First-principles data

Calculations on In on Ge's site in Cu2GeO3 (Cc) with the study of a defect (r2SCAN, along one configuration coordinate) yield a defect emission linewidth (FWHM) at T = 300 K of 0.19 eV.
Calculations on Rb$_2$KAlP$_2$ (Ibam) with r2SCAN+rVV10 yield a crystallographic density D$_x$ of 2.79 g/cm3, a ΔE vs. competing phases of -13 meV atom⁻¹ and a cohesive energy (E$_{coh}$) of 2.87 eV atom⁻¹.